{"formula": "C1 Zn2", "sg": "#164", "xc": "LDA", "volume [Å³ per atom]": 11.9}
{"formula": "Mn4 Ta1 Ti1", "sg": "#216", "xc": "AM05", "density of states within about 0.2 eV of the Fermi level [states/eV per atom]": 1.450, "spin polarisation near the Fermi level [%]": -1.74, "largest spin moment on one atom [μB]": 0.502}